At the r²SCAN+rVV10 level, Mg4Ga6Se13 in I-43m shows an electrons' least distance to the next band, among the states near their edge of 1.35 eV, an electron mass in the lightest direction of 0.20 mₑ, an electron mass in the heaviest direction of 0.20 mₑ, a distance from the electrons' edge to the other spin's of 0.00 eV, an electrons' distance to the next band at their edge of 1.47 eV and a holes' least distance to the next band, among the states near their edge of 0.00 eV.

At the r²SCAN+rVV10 level, BN (boron nitride) in R3m, No. 160 shows an electrons' least distance to the next band, among the states near their edge of 0.62 eV, an electron mass in the lightest direction of 0.44 mₑ, an electron mass in the heaviest direction of 0.71 mₑ, a distance from the electrons' edge to the other spin's of 0.00 eV, an electrons' distance to the next band at their edge of 0.77 eV and a holes' least distance to the next band, among the states near their edge of 0.00 eV.

At the r²SCAN+rVV10 level, CsGaSe2-mC16 shows an electrons' least distance to the next band, among the states near their edge of 0.47 eV, an electron mass in the lightest direction of 0.44 mₑ, an electron mass in the heaviest direction of 3.12 mₑ, a distance from the electrons' edge to the other spin's of 0.00 eV, an electrons' distance to the next band at their edge of 0.94 eV and a holes' least distance to the next band, among the states near their edge of 0.09 eV.

According to r²SCAN+rVV10, BaGa4Se7 (BGSe) in Pc, No. 7 has an electrons' least distance to the next band, among the states near their edge of 0.24 eV, an electron mass in the lightest direction of 0.15 mₑ, an electron mass in the heaviest direction of 0.37 mₑ, a distance from the electrons' edge to the other spin's of 0.00 eV, an electrons' distance to the next band at their edge of 0.30 eV and a holes' least distance to the next band, among the states near their edge of 0.00 eV.

At the r²SCAN+rVV10 level, Ga2S3 (gallium sesquisulfide) in P-3c1, No. 165 shows an electrons' least distance to the next band, among the states near their edge of 0.29 eV, an electron mass in the lightest direction of 0.35 mₑ, an electron mass in the heaviest direction of 0.49 mₑ, a distance from the electrons' edge to the other spin's of 0.00 eV, an electrons' distance to the next band at their edge of 0.37 eV and a holes' least distance to the next band, among the states near their edge of 0.00 eV.

According to r²SCAN+rVV10, CsGeSe2 in C2/m, No. 12 has an electrons' least distance to the next band, among the states near their edge of 1.05 eV, an electron mass in the lightest direction of 0.48 mₑ, an electron mass in the heaviest direction of 1.47 mₑ, a distance from the electrons' edge to the other spin's of 0.00 eV, an electrons' distance to the next band at their edge of 1.54 eV and a holes' least distance to the next band, among the states near their edge of 0.04 eV.